Simulation summary

When a C atom (in a molecule with no bond to the surface; bonded to 3 H and C) of intact adsorbed BuPO3H2 on amorphous SiO₂ with 4.1 Si-CH₃ groups/nm² (coverage 0.69 per nm²) is calculated with r2SCAN+rVV10 (remark: one small patch, and a learned potential made the glass), the bond length C-H is 1.09 Å, the bond length C-C is 1.52 Å and the height above the adsorbate-free surface's top heavy atom is 1.5 Å.